PBE predicts that Al2TaNbO8 (Cm) has a V/N of 12 Å³ per atom.